DFT results

Bi2SnZn (No. 122) by r2SCAN+SOC => cell volume per atom 35.1 Å^3/atom
WNb2C3 (Amm2) by PBEsol => aggregate compressional wave velocity VP 7.227 km s⁻¹, transverse elastic wave velocity in the polycrystal 3.945 km s⁻¹, Debye temperature from elastic constants 589.5 K
InBiO3 (No. 148) by r2SCAN => unit-cell edge length a 5.831 Å, lattice constant c 14.60 Å, density 8.616 g/cm³, average nearest-neighbor distance ⟨dNN⟩ 2.188 Å, average distance between O and its 4 nearest neighbours 2.288 Å
SrMg4S3O2 (Cm) by r2SCAN => average distance between S and its 6 nearest neighbours 2.636 Å, average distance between O and its 6 nearest neighbours 2.414 Å
AlZn2Rh4Ti (No. 123) by PBEsol => elastic stiffness constant C33 310.0 GPa, elastic stiffness constant C44 111.8 GPa, Poisson's ratio (Hill) 0.301, aggregate compressional wave velocity VP 5.976 km s⁻¹, transverse elastic wave velocity in the polycrystal 3.186 km s⁻¹, Debye temperature from elastic constants 446.7 K
TiCu4Al3 (I4/mmm) by HSE06 (remark: doubtful: it relaxed to a cell whose proportions differ from the given one's by over 8%) => bulk modulus B0 126 GPa
PoO2 (No. 225) by SOGGA => calculated VBM–CBM gap 1.49 eV
InGaAlBAs4 (I-4) by SOGGA => hole eff. mass (directional harmonic avg.) 0.133 m0
YGaH6 (R-3m), +1% biaxial strain in the (0001) plane by HSE06 (remark: without LO-TO splitting) => highest optical phonon frequency at Γ 1646 cm^-1
SnCs2Cl2Br2 (No. 139) by PBEsol => mean clamped-ion dielectric constant 4.174, mean long-wavelength refractive index 2.043
HfZrPtSe6 (P3m1) by rev-vdW-DF2 => cell volume per atom 24.3 Å^3/atom
Al6PAs5 (No. 21) by PET-OMAD-S (machine-learned potential) => E_form -0.45 eV per atom